DFT results

Crystal & Symmetry & Case & Method & Remark & Principal ¹¹⁹Sn hyperfine coupling constant of smallest magnitude [MHz] & Intermediate-magnitude principal value of the ¹¹⁹Sn hyperfine tensor [MHz] & Principal ¹¹⁹Sn hyperfine coupling constant of largest magnitude [MHz] \\
\hline
rutile stannic oxide & P42/mnm, no. 136 & Ga atom occupying a Sn lattice site, charge +1, spin 1, about C2v symmetry, nucleus: Sn with 6 O at 2.05 to 2.09 Å, 3.57 Å from the atom with the most spin, mean of 4 alike & HSE06 hybrid DFT & the isotropic part lacks core polarization & 9.35 & 11.0 & 11.3 \\